First-principles data

ωB97M-V/SMD//B3LYP-D4 with no outer waters gives the aqueous equilibrium [TaO(OH)4(H2O)]⁻ + C4H6O6 ⇌ [Ta(C4H3O6)(OH)3]⁻ + 3 H2O (ligand, in any protonation state: L-tartrate) (remark: not checked against measurements, and ωB97M-V/SMD's mean absolute error on binding constants is 8.1 log units) a base-10 logarithm of the equilibrium constant at 25 °C of 18.6 and a standard Gibbs energy of reaction (Δ$_r$G°) at 25 °C of -105.9 kJ/mol. r2SCAN gives an O atom (neighbours Ga at 1.87 Å (which has 3 O), Ga at 1.95 Å (5 O), In at 2.12 Å (5 O); 2.69 Å from the defect) at interstitial H (charge -1; as H on metal; nearest metals Ga at 1.5 Å, In at 3.0 Å, In at 3.0 Å, Ga at 3.1 Å and Ga at 3.2 Å) in In-Ga-O in the amorphous phase (In:Ga at. ratio 1:2) (remark: not checked against measurements; a learned potential made the glass; usually not the lowest form at this charge; without the cell's charged background, about 0.2 eV higher per unit of positive charge; with the core hole its sign may differ) an O 1s XPS binding energy shift (initial-state approximation) referenced to the mean of all O sites in the defect-free film of -0.02 eV and a change in the atom's initial-state O 1s binding energy on introducing the defect of -0.24 eV.